Computed values

bare a-InGaZnO$_4$, one impact of a neutral 15 eV Ar atom, incident along the normal, aimed at a point 0.1 Å from the middle of the widest gap between the top atoms, on a line that passes 1.13 Å from O 1.8 Å below the top and 1.83 Å from Zn 2.4 Å below the top, slab at 0 K | r2SCAN molecular dynamics (remark: the total energy wasn't well conserved; one trajectory, not a mean; a learned potential made the glass) | peak recoil kinetic energy of any single O atom in the slab 4.23 eV | peak recoil kinetic energy of any single In atom in the slab 1.13 eV | peak recoil kinetic energy of any single Ga atom in the slab 0.52 eV | peak recoil kinetic energy of any single Zn atom in the slab 1.11 eV